Calculated properties

HfSbSe4 [C2/m] was studied in r2SCAN+rVV10, where its elastic constant (C44) equals 28.8 GPa, its elastic constant (C55) equals 21.9 GPa, its elastic constant (C66) equals 18.3 GPa, its elastic constant (C15) equals -6.8 GPa, its elastic constant (C25) equals -11.8 GPa and its elastic constant (C35) equals -26.5 GPa. Within r2SCAN+rVV10, KGaSe₂ [C2/c, No. 15] is found to have an elastic constant (C44) of 8.7 GPa, an elastic constant (C55) of 8.7 GPa, an elastic constant (C66) of 28.6 GPa, an elastic constant (C15) of 0.1 GPa, an elastic constant (C25) of 0.1 GPa and an elastic constant (C35) of 0.0 GPa. TiMn₁₂ [P-4m2, No. 115] was studied in r2SCAN, where its elastic constant (C11) equals 166 GPa, its elastic constant (C12) equals 5.0 GPa, its elastic constant (C13) equals 32.0 GPa, its elastic constant (C33) equals 136 GPa, its elastic constant (C44) equals 69.1 GPa and its elastic constant (C66) equals 41.7 GPa. Nb₁₄VGa [P4/mmm, No. 123] was studied in r2SCAN, where its elastic constant (C11) equals 233 GPa, its elastic constant (C12) equals 136 GPa, its elastic constant (C13) equals 128 GPa, its elastic constant (C33) equals 241 GPa, its elastic constant (C44) equals 20.3 GPa and its elastic constant (C66) equals 29.6 GPa. C₁₄H₁₁CdClN₄S [P-1, No. 2] was studied in r2SCAN+rVV10, where its elastic constant (C11) equals 15.9 GPa, its elastic constant (C12) equals 12.5 GPa, its elastic constant (C13) equals 15.7 GPa, its elastic constant (C22) equals 23.4 GPa, its elastic constant (C23) equals 11.6 GPa and its elastic constant (C33) equals 23.4 GPa. Within r2SCAN, Sc₅MgGa₄ [P4/mmm, No. 123] is found to have an elastic constant (C11) of 93.9 GPa, an elastic constant (C12) of 68.5 GPa, an elastic constant (C13) of 63.8 GPa, an elastic constant (C33) of 88.5 GPa, an elastic constant (C44) of 74.8 GPa and an elastic constant (C66) of 67.3 GPa. Na2Mo2O7 [Cmce] was studied in r2SCAN, where its elastic constant (C44) equals 16.6 GPa, its elastic constant (C55) equals 24.2 GPa and its elastic constant (C66) equals 27.8 GPa. Nb₃V₃Sb₂ [R32, No. 155] was studied in r2SCAN, where its elastic constant (C11) equals 284 GPa, its elastic constant (C12) equals 121 GPa, its elastic constant (C13) equals 133 GPa, its elastic constant (C33) equals 278 GPa, its elastic constant (C44) equals 97.8 GPa and its elastic constant (C14) equals 22.3 GPa. C₁₀H₇F₂MnO₂ [P-1, No. 2] was studied in r2SCAN+rVV10, where its elastic constant (C45) equals 1.0 GPa, its elastic constant (C46) equals 0.0 GPa and its elastic constant (C56) equals -1.6 GPa. Within r2SCAN, zinc oxide [R3m, No. 160] is found to have an elastic constant (C11) of 212 GPa, an elastic constant (C12) of 129 GPa, an elastic constant (C13) of 110 GPa, an elastic constant (C33) of 228 GPa, an elastic constant (C44) of 37.0 GPa and an elastic constant (C14) of 7.7 GPa. Within r2SCAN, CuIrSiS₄ [Imma, No. 74] is found to have an elastic constant (C11) of 205 GPa, an elastic constant (C12) of 61.8 GPa, an elastic constant (C13) of 77.5 GPa, an elastic constant (C22) of 216 GPa, an elastic constant (C23) of 87.6 GPa and an elastic constant (C33) of 189 GPa. FeGeSi₃₀ [P1, No. 1] was studied in r2SCAN, where its elastic constant (C11) equals 170 GPa, its elastic constant (C12) equals 57.6 GPa, its elastic constant (C13) equals 59.8 GPa, its elastic constant (C22) equals 190 GPa, its elastic constant (C23) equals 39.7 GPa and its elastic constant (C33) equals 188 GPa.